{"compound": "orthorhombic La2Ru4SiGe3N2", "space_group": "Amm2, no. 38", "method": "r2SCAN meta-GGA", "avg. NN distance (Ge) [Å]": 1.863}
{"compound": "monoclinic Sn3Si5GeC3", "space_group": "Cm, no. 8", "method": "r2SCAN meta-GGA", "avg. NN distance (Ge) [Å]": 1.999, "avg. NN distance (Si) [Å]": 2.138}
{"compound": "La2Ru4Si3GeN2", "space_group": "Amm2", "method": "r2SCAN meta-GGA", "avg. NN distance (Ge) [Å]": 1.853}